First-principles data

bare (110) face of molybdenum, reaction MoO2(acac)2 → C10H13MoO6* + H* (by C-H scission; MoO2(acac)2 = bis(acetylacetonato)dioxomolybdenum) at a full inhibitor layer of bis(dimethylamino)dimethylsilane (bound by SiMe2(NMe2)2 → SiC6H17N2* + ½ H2; 2.0 per nm²), supercell area of 1.54 nm² by r2SCAN+rVV10 (remark: the inhibitors move aside, over an unknown barrier) → Bader charge on the reacting Mo atom in the transition state 0.17 e, Bader charge on the reacting C atom in the transition state -0.16 e, Bader charge on the reacting H atom in the transition state -0.19 e
the gas-phase dissociative ionization e⁻ + NbCl2 → NbCl⁺ + Cl + 2 e⁻ by PBE0-D3(BJ)//ωB97X-D3(BJ) (remark: not checked against measurements) → 0 K thermochemical limit for the reaction 12.21 eV
few-layer MoSe$_{2}$ (N = 3) in the AbA BaB AbA configuration, sites labeled bottom to top, uppercase for anions and lowercase for cations by rev-vdW-DF2 with spin-orbit coupling (remark: not checked against measurements) → average electrostatic potential at the atoms of layer 2 relative to those of layer 1 (layers numbered from the bottom) 9.5 mV, average electrostatic potential at the atoms of layer 3 relative to those of layer 2 (layers numbered from the bottom) -9.5 mV
electron-induced dipolar dissociation of gaseous NbO(OH)$_{2}$ into NbO(OH)⁺ and OH⁻ by CCSD(T)//ωB97X-D3(BJ) (remark: not checked against measurements; some of this molecule's thresholds have a large triples correction) → 0 K thermochemical limit for the reaction 10.91 eV
TiSi2 (Fddd), Si vacancy, with a the shortest axis and c the longest by r2SCAN + defect scattering theory (remark: not checked against measurements) → direction-averaged residual resistivity per atomic percent in the dilute limit 28.5 μΩ cm per at.%, dρ_0,a/dc (c → 0) 27.0 μΩ cm per at.%, dρ_0,b/dc (c → 0) 27.0 μΩ cm per at.%, c-axis residual resistivity per atomic percent in the dilute limit 31.5 μΩ cm per at.%
rutile (titanium(IV) oxide), point defect Au$_{\mathrm{i}}$, dopant-favourable growth limit, μ_Au − μ_Au(elemental) = 0 eV by r2SCAN with HSE06 band edges (remark: a lower state may be missing; an unsure finite-size correction; not checked against measurements) → formation energy in the +5 charge state with the Fermi level at the valence band maximum -3.46 eV
F on O's site in amorphous InGaZnO4 of low density (5.53 g/cm³), at an O site originally bonded to Zn at 1.82 Å, Ga at 1.90 Å, In at 2.21 Å, In at 2.49 Å, Fermi level at the conduction band minimum, against ½F2 and ½O2 by HISS (remark: a learned potential made the glass; not checked against measurements; one site in one model; includes a lasting rearrangement of the glass) → E$_{f}$ (q = -1) 0.41 eV
W (Im-3m), As on W's site at the top of the slip by 1/2[11-1] on (112) by RPBE on r2SCAN geometries (remark: not checked against measurements) → E$_{seg}$ at the site nearest the fault plane, negative for binding -1.478 eV
hydrogen-passivated Si$_{0.5}$Ge$_{0.5}$(100)-(2×1) surface with a single H on every dimer atom, reaction Ge-H* + SiHCl3 → Ge-Cl* + SiH2Cl2, lateral cell area 1.22 nm², under 10 Pa of gas by transition-state theory on ωB97M-V//r2SCAN+rVV10 (remark: r2SCAN+rVV10 missed its lab check on sticking probabilities; one random arrangement of the alloy) → log10 of the net rate per site in s⁻¹ at 150 °C, ignoring competing reactions -14.4, log10 of the net rate per site in s⁻¹ at 250 °C, ignoring competing reactions -11.6, log10 of the net rate per site in s⁻¹ at 350 °C, ignoring competing reactions -9.6, log10 of the net rate per site in s⁻¹ at 450 °C, ignoring competing reactions -8.2
O$_{2}$⁻ formation by gas-phase elimination of atomic O from O$_{3}$⁻, parent molecule: ozone by ωB97M-V//ωB97X-D3(BJ) (remark: not checked against measurements) → energy change on dissociation at 0 K 2.69 eV
ion-pair production in the gas phase (e + AlI$_{3}$ → AlI$_{2}$⁺ + I⁻ + e) by ωB97M-V//ωB97X-D3(BJ) (remark: not checked against measurements) → 0 K thermochemical limit for the reaction 7.53 eV
gaseous WS⁺, quartet, cation of: tungsten monosulfide by ωB97X-D3(BJ) → distance between the tungsten and sulfur atoms 2.035 Å
substrate-free HfO$_{2}$ film 6 cation layers thick, cut parallel to the (001) plane of the tetragonal P42/nmc crystal, indices w.r.t. 3.6×3.6×5.2 Å cell, O swapped for 2 F on both sides, 1× per side per 25 Å² by HSE06 on r2SCAN+rVV10 geometries (remark: not checked against measurements; the film left that phase as it relaxed, and what it became depends on the search) → surface excess energy per unit area, averaged over the top and bottom surfaces and referenced to the crystal and free HF and H$_{2}$O at 0 K -0.320 J m⁻², formation energy relative to bulk monoclinic P21/c and gas-phase HF and H$_{2}$O at 0 K 70.2 meV per cation, surface reaction energy for HF on the bare film, per O swapped for 2 F with H$_{2}$O eliminated (negative if downhill) -2.616 eV, magnitude of the vacuum-level step across the film 0.00 eV
dissociative electron attachment to gas-phase MnH(CO)₃ yielding Mn(CO)₃⁻ + H by ωB97M-V//ωB97X-D3(BJ) (remark: not checked against measurements; a ground state's spin is unsure; spin-contaminated) → 0 K thermochemical limit for the reaction 1.49 eV
BCl$_{3}$ adsorbed on silicon (100)-(2×1) with one OH and one H on every dimer, the OH groups lined up on the same side of the row, coverage 0.85 per nm², reacted: split into BOHCl2 (with OH from the surface, unbound) and Cl (on Si), 1 B-Cl bond opened by HSE06-D3//r2SCAN+rVV10 (remark: not checked against measurements; other products may be lower) → reactive chemisorption energy, gas-phase reference (negative = exothermic) -1.41 eV
a-SiO$_{2}$ (4.1 OH/nm²), C atom (in CH3Al; bonded to 3 H and Al) of the adsorbed product of the step O-H* + O-AlMe2* → (O)2AlMe* + CH4 (earlier: AlMe3 monomer binds at O-H and loses Me as CH4), surface coverage 0.69 nm⁻² by r2SCAN ΔSCF on r2SCAN+rVV10 geometries (remark: not checked against measurements; one small patch, and a learned potential made the glass; the surface is metastable, as it has a lower form; the product may have lower forms) → C 1s core-level shift (CLS) referenced to C coordinated by 3 H and Al in the free AlMe3 molecule 0.68 eV, initial-state contribution to the C 1s core-level shift relative to C bonded to 3 H and Al in gas-phase AlMe3 1.11 eV, final-state (screening) part of the C 1s shift (relative to C bonded to 3 H and Al in gaseous AlMe3) -0.43 eV